DFT results

Compound; Space group; Functional; Result
Sn3Cu2Sr2; Cmcm; DFT (r2SCAN); "imaginary part of the interband dielectric function at 3 eV 13; imaginary part of the interband dielectric function at 5 eV 6.3"
LaSeO3Cl; Pnma; r2SCAN shifted to the HSE06 gap; "index of refraction along a at a wavelength of 589 nm 1.74; n_b(589 nm) 1.79; real part of the refractive index for E ∥ c at 589 nm 1.85"